| Formula | Symmetry | Case | Theory | Result |
|---|---|---|---|---|
| tetragonal Ir2AuSi2 (iridium gold silicide) | I4/mmm | - | r²SCAN | cell length a 3.666 angstrom; length of lattice vector c 11.40 angstrom |
| rhombohedral Zr2Mo2C3 (zirconium molybdenum carbide) | R3m | (11-20) facet, 4.7 Å film | r²SCAN | WF 3.34 eV |